Calculated properties

| compound | method | remark | ΔE‡ from the separately adsorbed reactants [eV] |
|---|---|---|---|
| surface reaction RuHOF3* + H* ⟶ RuOF3* + H2* on the Ru(0001) slab | RPBE//rev-vdW-DF2 | further bonds break past the saddle | 0.87 |
| surface reaction CHCHC(O)CHCHC* + O* ⟶ CCHCHC(O)CHC* + OH* on the Mo(110) slab | r²SCAN+rVV10//rev-vdW-DF2 | the same calculation in rev-vdW-DF2 missed its lab check | 1.63 |
| surface reaction Rh(CH2CHCH2)3* + H* ⟶ Rh(CH2CHCH2)2* + CH3CHCH2* on the Rh(211) slab | RPBE//rev-vdW-DF2 | the saddle is only one stage's, and another may be higher; DFT didn't follow the whole path | 1.27 |